CuGaTeS (I212121)
functional: r²SCAN+rVV10
formation energy: -0.45 eV/atom

mercury zinc telluride (Hg2ZnTe3) (Imm2)
functional: hybrid DFT (HSE06)
volume: 33.0 Å³/atom

chalcopyrite ZnGeP2 (I-42d), pair: Ge Zn
functional: a learned potential
cost of the cheapest exchange of two atoms by a learned potential, in cells that it relaxed and DFT didn't: 1.29 eV
height of the lowest other order in the smallest cells, or in any if it lies clearly below the crystal, by a learned potential, in cells that it relaxed and DFT didn't: 32 meV per atom

barium bismuth oxide (Ba5Bi2O2) (Ima2)
functional: DFT (r2SCAN)
formation energy: -1.91 eV/atom

beta-VTeO4
functional: DFT (r2SCAN)
remark: without LO-TO splitting
highest zone-center phonon frequency: 941 cm-1

mercury niobium oxide (Hg2Nb2O7) (Fd-3m), gap: HSE06, wavelength: 589, thickness: 500
functional: an independent-particle absorption spectrum (r²SCAN, shifted to HSE06's gap)
calculated height of the onset of absorption above the band gap: 0.62 eV
refractive index at 589 nm: 2.57
birefringence at 589 nm: 0.000

copper magnesium indium telluride (CuMgInTe3) (Cm)
functional: r²SCAN+rVV10 with independent particles and HSE06's gap, where absorption reaches 1 per μm
photon energy at which absorption reaches 1 per μm: 1.54 eV

sodium neptunium selenide (Na2NpSe3) (C2/m), gap: HSE06, wavelength: 248, thickness: 500
functional: r²SCAN+rVV10 with independent particles and HSE06's gap
spread of the onset of absorption between polarisations: 0.12 eV
absorption coefficient at 248 nm: 53.35 per μm
limiting solar efficiency of a film 500 nm thick: 15.0 %
electronic permittivity by independent particles: 5.60

hexagonal La2O3 (P-3m1)
functional: hybrid DFT (HSE06)
calculated band gap: 5.29 eV
observed: band gap 5.8 eV (hexagonal)

B2 RuAl
functional: linear response in r²SCAN
electron-phonon coupling λ: 0.38

tin vanadium oxide (SnVO4) (I41md), temperature: 300
functional: Boltzmann equation in r²SCAN+U
remark: without scattering by spins
mean lattice thermal conductivity at 300 K by the Boltzmann equation in r2SCAN+U: 4.82 W/(m K)
lattice thermal conductivity in its worst direction at 300 K by the Boltzmann equation in r2SCAN+U: 4.73 W/(m K)
ratio of the best direction's lattice thermal conductivity to the worst's at 300 K by the Boltzmann equation in r2SCAN+U: 1.05

Mg2AsN3 (Cmc21)
functional: r²SCAN+rVV10
volume: 11.9 Å³/atom

wurtzite-stannite Cu2CdGeS4 (Pmn21)
functional: r²SCAN+rVV10
formation energy: -0.52 eV/atom

Zn2SiO4 (I-42d), (111) surface
functional: DFT (r2SCAN)
surface energy: 1.35 J/m2

Fe2O(SO4)2 (C2/m), gap: HSE06, wavelength: 276, period: 110, width: 33, height: 167
functional: r²SCAN+U with the gap of HSE06, with independent particles
film's refractive index n at 276 nm: 2.17
film's extinction coefficient k at 276 nm: 0.64

bismuth nickel oxide (BiNiO3) (P21/c)
functional: Meep, on r²SCAN
wire-grid extinction ratio at 365 nm: 7.5 dB
wire-grid transmittance at 365 nm: 79 %

nickel hafnium nitride (NiHf2N2) (I4/mmm)
functional: DFT (r2SCAN)
density: 12.62 g/cm³
energy above competing phases: -25 meV/atom
cohesive energy: 6.95 eV/atom
states at Fermi level: 0.33 per eV per atom

CuPt-ordered GaAlAs2(01-18) surface (R3m)
functional: DFT (r2SCAN)
surface energy: 0.79 J/m2

RaGe6N8 (Imm2)
functional: an optimally tuned hybrid with spin-orbit coupling
calculated band gap: 4.57 eV

ZrGeO4 (I41/amd)
functional: DFT (r2SCAN)
density: 5.35 g/cm³
energy above competing phases: 20 meV/atom
cohesive energy: 6.27 eV/atom

CuIn5Se4S4 (C2)
functional: hybrid DFT (HSE06)
net magnetic moment: 0.00 μB/atom

(XeF2)(N2O4) (P-1)
functional: DFT (r2SCAN)
distance of the first peak above the first inflection: 0.5 eV

wurtzite MgTe
functional: DD-RSH-CAM with spin-orbit coupling
calculated band gap: 3.98 eV
observed: band gap 3.49 eV (β, wurtzite, direct)

palladium telluride (Pd13Te2) (P-1), (010) face
functional: DFT (r2SCAN)
work function: 4.75 eV

cerium rhodium silicide (CeRh2Si) (Cmcm)
functional: DFT (r2SCAN)
formation energy: -1.06 eV/atom

Ge(TeO3)2 (P21/c), temperature: 300
functional: DFT (PBEsol)
lattice thermal conductivity in its best direction at 300 K by the Boltzmann equation in PBEsol: 8.49 W/(m K)
mean lattice thermal conductivity with one isotope of each element at 300 K by the Boltzmann equation in PBEsol: 5.30 W/(m K)
share of the heat-carrying phonons' scattering that is by four-phonon collisions at 300 K by the Boltzmann equation in PBEsol: 7.0 %
free path beyond which half of the heat is carried at 300 K by the Boltzmann equation in PBEsol: 40.7 nm
lattice thermal conductivity along a at 300 K by the Boltzmann equation in PBEsol: 8.37 W/(m K)
lattice thermal conductivity along b at 300 K by the Boltzmann equation in PBEsol: 3.03 W/(m K)

Sr2GeSe4 (Ama2)
functional: r²SCAN+rVV10
density: 4.64 g/cm³
energy above competing phases: -12 meV/atom
cohesive energy: 4.18 eV/atom
observed: density 4.66 g/cm³ (orthorhombic, calculated from lattice parameters)

lithium cadmium titanium oxide (Li2CdTiO4) (I-42m)
functional: hybrid DFT (HSE06)
calculated band gap: 4.54 eV

zirconium nitride (Zr4N) (Cmce), (110) face
functional: DFT (r2SCAN)
work function: 3.37 eV

barium palladium arsenide (Ba2Pd6As5) (I4/mmm)
functional: phonons alone in r²SCAN, at 300 K
mean free path of electrons at 300 K in r2SCAN, with any correction for spin-orbit coupling: 2.0 nm
phonon-limited resistivity at 300 K: 76.56 μΩ cm

strontium copper germanide (Sr3Cu2Ge3) (Cmcm)
functional: DFT (r2SCAN)
formation energy: -0.51 eV/atom

titanium molybdenum carbide (Ti2Mo2C3) (C2/m)
functional: DFT (r2SCAN)
density: 6.79 g/cm³
energy above competing phases: 34 meV/atom
cohesive energy: 6.82 eV/atom
states at Fermi level: 0.35 per eV per atom